DFT results

Within GGA-PBEsol, the (001) surface of Sn [Fm-3m] (9.5 Å film) is found to have a surface formation energy of 0.43 J m⁻². In experiments on Sn (I41/amd), the mean surface energy is 0.68 J/m² (solid at melting point).
Within GGA-PBEsol, ZnCdGe$_{2}$O$_{6}$ [R3] is found to have a ΔH$_{f}$ of -1.52 eV per atom.
Within PET-OMat-S (machine-learned potential), the (100) surface of FeCo4 [C2/m] (10.7 Å film) is found to have a surface formation energy of 2.53 J m⁻².
A (110) slab of aluminum arsenide (AlAs) (10.1 Å thin film) was studied in PBE0@PBE, where its electron affinity (EA) equals 4.05 eV. As measured, AlAs (F-43m) has an electron affinity of 3.5 eV (approximate value).
Within PBE+D3(BJ), a neutral Pt-on-Ti antisite in hafnium titanium platinum selenide (HfTiPtSe$_{6}$) [P3m1] (36-atom simulation cell) is found to have an average outward relaxation of the first-neighbor shell around the defect of -0.013 angstrom and a largest atomic shift in the host crystal of 0.244 angstrom.
Within GGA-PBE, Al incorporated on the Ge sublattice (site 3 of 3) in ordered Ge$_{0.375}$Si$_{0.625}$ [Cm] (doped with 8.33% aluminum) is found to have a cell length a of 13.08 angstrom, a unit cell dimension b of 3.952 angstrom, a c-axis lattice parameter of 6.828 angstrom, a mean distance between the dopant and its 4 nearest neighbours of 2.457 angstrom and an atomic volume change ΔΩ/Ω$_{0}$ of 0.340 %.
The neutral Cl vacancy in lithium chloride (LiCl) [Immm] (+1.6% biaxial strain in the (110) plane, 32-atom supercell) was studied in TPSS, where its total spin moment m$_{s}$ of the cell equals 1 Bohr magnetons and its maximum local spin moment equals 0.010 Bohr magnetons.
The (11-20) surface of Si3C2Sn [P3m1] (5.3 Å film) was studied in r2SCAN meta-GGA, where its surface formation energy equals 0.90 J m⁻².
A neutral Zn vacancy in MgZnO2 [Pmn21] (under +2% of biaxial strain in the (001) plane ({0001} on the underlying hexagonal axes), 32-atom cell, from the pure elements) was studied in GGA-PBEsol, where its energy of formation equals 5.97 eV.
Within GGA-PBEsol, the (001) surface of LuTaO4 [P2/c] (10.5 Å film) is found to have an ionization potential of 6.61 eV.
niobium tungsten sulfide (NbWS$_{4}$) [Pmma] was studied in GGA-PBE (remark: doubtful: it includes the strain energy of another functional's geometry), where its ΔH$_{f}$ equals -0.92 eV per atom.
A (100) slab of palladium nickel germanide (PdNiGe$_{2}$) [Pmn2$_{1}$] (7.0 Å thin film) was studied in GGA-PBEsol, where its workfunction equals 4.60 eV.